First-principles data

LiMnO2 (Pmmn), +1.5% biaxial strain in the (010) plane by r²SCAN -> magnetic moment 0.00 Bohr magnetons per atom